With r2SCAN meta-GGA, we obtain for Ba2(O2)2·H2O (Fmm2) a density of 4.49 g/cm³, an energy above competing phases of 99 meV/atom and a cohesive energy of 4.23 eV/atom.
With r²SCAN+rVV10, we obtain for silver fluoride (Ag3F2) (P63/mmc) a formation energy of -1.0 eV per atom.
With r2SCAN meta-GGA, we obtain for the (230) surface of InGa3Sb4 (Pmn21) a surface energy of 0.5 J/m².
With r2SCAN meta-GGA, we obtain for GeMo2O6 (Pbcn) a density of 6.46 g/cm³ and a cohesive energy of 5.53 eV/atom.
Calculations on Ba2Si3O8 (P21/c) with r²SCAN+U, at the ground state's structure yield an estimated depth of Ce³⁺'s 5d level below the conduction band of 1.01 eV.
Calculations on the (60-1) surface of B2SO6 (C2) with r²SCAN+rVV10 (remark: perhaps lowered by a distortion) yield a surface energy of 1.2 J/m².
With r2SCAN meta-GGA, we obtain for lithium niobium oxide (Li7Nb9O18) (Cm) (spin-unpolarized) a formation energy of -2.6 eV per atom.
Calculations on rutile-type IrO2 with r2SCAN meta-GGA yield a formation energy of -0.9 eV per atom. As measured, it has a formation enthalpy of -242 kJ/mol.